Computed values

DFT-PBEsol run on Zn at the W Σ3 (112) symmetric tilt GB with [1-10] tilt axis (bcc), 0.74 nm² per solute atom (remark: the same calculation in r2SCAN missed its lab check) finished: segregation energy at the most stable site, relative to a substitutional site in bulk W (negative = favorable segregation) = -0.26 eV
DFT-r2SCAN run on Sn at the coincidence interface of W(001) with TiN(001), substituting on the most open W site, one solute atom per 0.80 nm², matched at 8:9 surface cells, rotated by 45°, TiN strained by -0.2% and -0.2% (remark: not checked against measurements; an idealized interface, with no sites tried inside the TiN) finished: E_seg vs. substitutional solute in bulk W (E_seg < 0: segregation favored) = -0.49 eV